Simulation summary

| compound | space group | method | remark | formation enthalpy [eV atom⁻¹] | experiment |
|---|---|---|---|---|---|
| alpha-W2La2O9 | - | r²SCAN | - | -3.0 | formation enthalpy = -3707 kJ/mol |
| WCrMg6N8 | No. 8 | PET-OMat-S+D3(BJ) (machine-learned potential) | - | -0.9 | - |
| V2TiC2 | No. 71 | r²SCAN | - | -0.8 | - |
| AlNiTi2 | No. 139 | r²SCAN | - | -0.4 | - |
| AlGa2InN2P2 | No. 1 | r²SCAN | - | -0.4 | - |
| Bi3SbAs4Se4 | No. 8 | LDA | doubtful: it includes the strain energy of another functional's geometry | -0.1 | - |
| PdRhAs | No. 189 | HSE06 | doubtful: it includes the strain energy of another functional's geometry | -0.7 | - |
| Sc5SiS5 | C2/m | BEEF-vdW | doubtful: it includes the strain energy of another functional's geometry | -1.8 | - |
| Ni4SnGeS8 | F-43m | LDA | - | -0.4 | - |
| Mn4Co3Ni | I4/mmm | PBEsol | - | 0.0 | - |
| PdRb2SSe | No. 44 | r2SCAN+rVV10 | - | -1.1 | - |
| NiYSiN | No. 129 | r²SCAN | - | -1.3 | - |
| ordered Zr0.75Ti0.25Rh | No. 123 | PBEsol | - | -0.7 | - |
| AlCoIrTi | No. 99 | HSE06 | doubtful: it includes the strain energy of another functional's geometry | -0.7 | - |
| ordered In0.5Al0.5Te | No. 160 | r²SCAN | - | -0.4 | - |
| Sn6TeS8 | No. 8 | LDA | doubtful: it includes the strain energy of another functional's geometry | -0.5 | - |